First-principles data

cubic RuScSr2O6 (Fm-3m), using the Ba2ScRuO6 cell parameters by PBEsol+DMFT -> largest lasting moment of a d shell in the paramagnet 2.351 μB, largest instantaneous moment of a d shell 2.667 μB
Ba4Si2Se7S (Pm) by rev-vdW-DF2 (remark: doubtful: it includes the strain energy of another functional's geometry) -> formation energy -1.52 eV per atom